First-principles data

Task: estimate the PET-MAD-S 1.6 (machine-learned potential) result for ordered Sr0.5Ca0.5Pt3Al2 (P6/mmm) (remark: without LO-TO splitting).
Answer: highest zone-center phonon 434 cm-1

Task: estimate the HSE06+D3(BJ) result for C5H12N2S (P21/c) (remark: without LO-TO splitting).
Answer: highest zone-center phonon 3420 cm-1

Q: What does MACE-MPA-0 (machine-learned potential) give for AgSn2Sb (R-3m) (remark: without LO-TO splitting)?
A: The highest zone-center phonon is 100 cm-1.

Task: estimate the DFT (PBEsol) result for Fe4Hf3V (P4/mmm) (remark: without LO-TO splitting).
Answer: highest zone-center phonon 296 cm-1

Task: estimate the PET-OMat-S (machine-learned potential) result for In2AlP2Sb (P-3m1) (remark: without LO-TO splitting).
Answer: highest zone-center phonon 245 cm-1

Task: estimate the DFT (PBEsol) result for B2Fe3U (P6/mmm) (+1.5% biaxial strain in the (0001) plane) (remark: without LO-TO splitting).
Answer: highest zone-center phonon 691 cm-1

Task: estimate the MACE-MPA-0 (machine-learned potential) result for BaAuGe3 (I4mm) (remark: without LO-TO splitting).
Answer: highest zone-center phonon 170 cm-1

Q: What does DFT (PBEsol) give for Ag2In5 (C2/m) (remark: without LO-TO splitting)?
A: The highest zone-center phonon is 149 cm-1.

Task: estimate the SevenNet-l3i5 (machine-learned potential) result for FeIrTi2 (P4/mmm) (remark: without LO-TO splitting).
Answer: highest zone-center phonon 320 cm-1

Q: What does DFT (PBEsol) give for Mo4PdPt5 (P4/mmm) (remark: without LO-TO splitting)?
A: The highest zone-center phonon is 249 cm-1.

Task: estimate the MACE-MPA-0 (machine-learned potential) result for L-LiO8Ta3 (remark: without LO-TO splitting).
Answer: highest zone-center phonon 900 cm-1

Task: estimate the SevenNet-l3i5 (machine-learned potential) result for ordered In0.6Al0.4P0.8Sb0.2 (R3m) (remark: without LO-TO splitting).
Answer: highest zone-center phonon 424 cm-1

Q: What does MACE-MPA-0 (machine-learned potential) give for CdHgTe3Zn (P3m1) (remark: without LO-TO splitting)?
A: The highest zone-center phonon is 163 cm-1.

Q: What does DFT (r2SCAN) give for C6HgN6Ni (Fm-3m) (remark: without LO-TO splitting)?
A: The highest zone-center phonon is 2320 cm-1.

Q: What does PET-OMat-S (machine-learned potential) give for CuFeO6P2 (R3) (remark: without LO-TO splitting)?
A: The highest zone-center phonon is 1106 cm-1.

Task: estimate the SevenNet-0 (machine-learned potential) result for ordered Hf0.5Zr0.5IrCoIn (P-4m2) (remark: without LO-TO splitting).
Answer: highest zone-center phonon 188 cm-1